Task: estimate the PBEsol result for Fe2 Ni9 Pt1 (Cmmm).
Answer: density of states within about 0.4 eV of the Fermi level 1.092 states/eV per atom, spin polarisation near the Fermi level -50.56 % and largest spin moment on one atom 2.826 μB

Task: estimate the r2SCAN result for BaPtP (P213) (+3% uniaxial strain along [111]).
Answer: density of states within about 0.4 eV of the Fermi level 0.392 states/eV per atom, energy relative to the unstrained cell 6.727 meV/atom and uniaxial stress, positive in tension 3.106 GPa